Simulation summary

When the band of the bend of OH bonded to two Zn (the lower in wavenumber of 2 such; one mode per cell) at the reacting site before the step O-H* + Si(OEt)4 → O-Si(OEt)3* + EtOH on amorphous InGaZnO4 surface model (OH coverage = 6.9 nm⁻²) (1.2 nm² cell) is calculated with r2SCAN+rVV10 (remark: such values missed their lab check in r2SCAN+rVV10; one small patch, and a learned potential made the glass; less sure, as it couples to atoms that were held), the harm. freq. is 534 1/cm.
We ran PBEsol on the band of the scissor of CH2 bonded to two C (mixed with the bend of CH bonded to two C and Ru; 2 modes per cell) at the reacting site after the step Ru(chd)(CO)3 → Ru(chd)(CO)2* + CO (chd = 1,3-cyclohexadiene) on hydroxylated α-Al2O3(0001), with 15.3 bridging OH per nm² (1.4 nm² cell) (remark: such values missed their lab check in r2SCAN+rVV10; the product may have lower forms) and found that its intensity-weighted ⟨ν̃_harm⟩ is 1437 1/cm.
We ran PBEsol on the band of the Mo-O stretch of O bonded to Mo (one mode per cell) at the reacting site after the step O-H* + MoF6 → O-MoF5* + HF on hydroxylated (-111) surface of monoclinic HfO2 with 2.3 terminal OH/nm² and 2.3 bridging OH/nm² (1.3 nm² cell) (remark: such values missed their lab check in r2SCAN+rVV10; other bonds also changed, which the equation doesn't show; the product may have lower forms) and found that its harm. freq. is 983 1/cm.
When the band of the O-H stretch of weakly hydrogen-bonded OH bonded to Si (one mode per cell) at the reacting site before the step O-MoCl4* + SiH4 → O-MoHCl3* + SiH3Cl (earlier: MoCl5 binds at O-H and loses Cl as HCl) on α-cristobalite SiO2(101) surface with 4.9 single silanol groups per nm² (1.6 nm² cell) is calculated with PBEsol (remark: such values missed their lab check in r2SCAN+rVV10), the harm. freq. is 3479 1/cm.
When the band of the antisymmetric deformation of CH3 bonded to C (mixed with the scissor of CH2 bonded to C and N; 2 modes per cell) at the reacting site after the step N-Hf(NH2)(NEtMe)2* + NH3 → N-Hf(NH2)2(NEtMe)* + HNEtMe (earlier: Hf(NEtMe)4 binds at N-H and loses NEtMe as HNEtMe, then NH3 replaces the grafted group's NEtMe with NH2, releasing HNEtMe) on β-Si3N4(0001) with 6.0 NH2 and 6.0 NH per nm² (1.5 nm² cell) is calculated with PBEsol (remark: such values missed their lab check in r2SCAN+rVV10; the product may have lower forms), the intensity-weighted ⟨ν̃_harm⟩ is 1420 1/cm.
We ran RPBE at r2SCAN's lattice on Si-site Al neighboring Si on the Hf site (Al(Si)–Si(Hf)) in HfSiO4 in I41/amd (charge -2, C1 symmetry, local vibrational mode: the 2nd highest of 2, mainly a stretch of O-Al, in a phonon gap) (remark: its lab check passed, but had no case like this) and found that its harm. freq. is 815 1/cm.
We ran HSE06 at r2SCAN's lattice on Y-site Al neighboring O-site F (Al(Y)–F(O)) in cubic Y2O3 (charge -1, C1 symmetry, local vibrational mode: the highest of 2) (remark: its lab check passed, but had no case like this; the structure may be metastable in r2SCAN) and found that its harm. freq. is 653 1/cm.
When S on C's site next to interstitial C in C in Fd-3m (charge +2, C1 symmetry, local vibrational mode: the 3rd highest of 3 found about its light atoms, mostly of atoms other than the defect's C) is calculated with HSE06 at r2SCAN's lattice, the harm. freq. is 1521 1/cm.
We ran PBEsol on the band of the rock of CH3 bonded to N (the 2nd highest in wavenumber of 3 such; 4 modes per cell) at the reacting site after the step Hf(NMe2)4 → Hf(NMe2)3* + NMe2* on bare Ge(100), with buckled dimers (p(2×2)) (1.3 nm² cell) (remark: another conformer than in r2SCAN+rVV10; the product may have lower forms) and found that its intensity-weighted ⟨ν̃_harm⟩ is 1097 1/cm.
When Ga-site B neighboring Ga-site Mn (B(Ga)–Mn(Ga)) in alpha-GaN (charge +2, Cs symmetry, local vibrational mode: the 2nd highest of 8 found about its light atoms) is calculated with PBEsol at r2SCAN's lattice, the harm. freq. is 919 1/cm.
We ran PBEsol at r2SCAN's lattice on Si-site Mg neighboring Si on the C site (Mg(Si)–Si(C)) in 4H-SiC (4H polytype, charge -1, C3v symmetry, local vibrational mode: the highest of 4, mostly of atoms other than the defect's Mg, 2-fold degenerate) (remark: may lie within the host's longitudinal optical band) and found that its harm. freq. is 953 1/cm.
When the band of the bend of CH bonded to two C and Ir (mixed with the bend of CH bonded to two C and Pt; C-C stretch of CH bonded to two C and Pt; the highest in wavenumber of 6 such; one mode per cell) at the reacting site after the step Pt(MeCp)Me3 → Pt(MeCp)Me2* + Me* on bare Ir(111) (1.0 nm² cell) is calculated with rev-vdW-DF2 (remark: such values missed their lab check in r2SCAN+rVV10; other bonds also changed, which the equation doesn't show; the product may have lower forms), the harm. freq. is 1244 1/cm.